Crystal & Symmetry & Theory & Result & measured \\
\hline
SrPbTi2O6 & P4mm & DFT-HSE06 & magnetization M 0.00 Bohr magnetons per atom & - \\
rutile-type ZrO2 & P42/mnm & rev-vdW-DF2 & density ρ 5.28 g/cm^3 & ZrO2 (phase not stated): density 5.73 g/cm³ (298 K) \\
Ba2CuAsF2 & R3m & DFT-r2SCAN & density ρ 5.55 g/cm^3; formation energy with respect to competing phases 54 meV atom⁻¹; cohesive energy of the solid 4.59 eV per atom & - \\
cubic mercury difluoride & - & DD-r²SCANH with spin-orbit coupling & calculated band-gap energy 4.07 eV & - \\
Ti2TcIr & Fm-3m & DFT-PBEsol & formation energy -0.84 eV per atom & - \\
AgMgAlCl6 & P312 & r²SCAN+rVV10, averaged at 300 K & average hole effective mass 3.14 m_0 & - \\
Ca3Ag3TlP2 & P-62m & PBEsol, at 300 K with vibrations & mean atomic volume at T = 300 K from the PBEsol functional with lattice vibrations 21.09 Å³/atom & - \\
LiAu2P & I4_1/amd & r²SCAN+rVV10 & formation energy -0.39 eV per atom & - \\
Sr2NbO3N & Immm & a calculation of effective masses (r²SCAN on HSE06's structure, without spin-orbit coupling) & average hole effective mass 0.38 m_0; electron density-of-states effective mass 1.02 m_0; smallest principal value of the conduction-band effective mass tensor 0.15 m_0; energy of the next band above the CBM at the same k-point, relative to the CBM 1.16 eV; density of states effective mass of holes mdh 1.02 m_0; smallest principal effective mass of holes 0.15 m_0 & - \\
OsB & P-6m2 & r²SCAN+rVV10 & smallest principal value of ħω_p 5.14 eV; solar absorption efficiency of a flat surface 49 %; plasmonic quality factor −ε1/ε2 at 633 nm 0.00; optical reflectivity at a wavelength of 633 nm 29 %; daylight transmittance at a film thickness of 10 nm 43 %; ΔR between polarizations at 633 nm 4 points & - \\
Rh4Hg3Sn & Im-3m & DFT-r2SCAN & density ρ 14.10 g/cm^3; formation energy with respect to competing phases 123 meV atom⁻¹; cohesive energy of the solid 3.36 eV per atom; N(EF) 0.44 per eV per atom & - \\
Li2BaSrBi2 & P-6m2 & r²SCAN+rVV10 & density ρ 5.86 g/cm^3; formation energy with respect to competing phases 6 meV atom⁻¹; cohesive energy of the solid 3.10 eV per atom & - \\